crystal, symmetry, functional, incompressibility [GPa]
GaB2P2Sb, P3m1, HISS, 120